Calculated properties

Within r2SCAN, a self-trapped hole center in the peroxide configuration (q = +2) in a-InGaZnO₄ (quench rate 270 K ps⁻¹) (on atoms within a few Å of an O site at the top of the valence band, originally bonded to Zn at 1.95 Å, In at 2.10 Å, Ga at 2.12 Å, Ga at 2.13 Å) (remark: a learned potential made the glass; not checked against measurements, and a related check on crystals missed; a single hole may be bound too weakly; one site in one model; includes a lasting rearrangement of the glass; the holes would rather be in the valence band) is found to have a U_eff of 0.69 eV.

Within transition-state theory on HSE06-D3(BJ)//r²SCAN+rVV10, trimethylaluminium adsorbed on a full inhibitor layer of (dimethylamino)trimethylsilane (bound by SiMe3(NMe2) + H* → SiC3H9* + C2H7N; 2.8 per nm²), less one molecule per cell, on amorphous SiO₂ with 4.1 OH/nm² (1.45 nm² surface unit cell) (remark: not checked against measurements; one patch of a glass that a learned potential made; the slab has a lower form; with estimated vibrations) is found to have an Arrhenius Ea for molecular desorption at 250 °C of 0.90 eV, a base-10 logarithm of the rate constant for desorption of the intact molecule in s⁻¹ at 150 °C of 8.5, a base-10 logarithm of the rate constant for desorption of the intact molecule in s⁻¹ at 250 °C of 10.5 and a base-10 logarithm of the rate constant for desorption of the intact molecule in s⁻¹ at 350 °C of 11.9.